1. monoclinic ordered Hf₀.₅Zr₀.₅O₂ (space group Pc, #7), complex of a silicon atom occupying a hafnium lattice site and a native oxygen interstitial, polar orthorhombic phase, Hf and Zr in alternate (001) planes, charge +2, on the O site with 2 Hf at 2.13 to 2.25 Å and 2 Zr at 2.13 to 2.26 Å, atom: O with 1 O at 1.48 Å, 1 Hf at 2.06 Å and 1 Zr at 2.21 Å, part of the defect: r2SCAN ΔSCF (remark: such values missed their lab check) O 1s core-level shift with respect to the site-averaged pristine bulk value 2.67 eV, initial-state component of the O 1s XPS chemical shift, referenced to the mean of all oxygen sites in the defect-free crystal 2.51 eV, screening contribution to the O 1s binding-energy shift vs. the oxygen site average in the pristine crystal 0.16 eV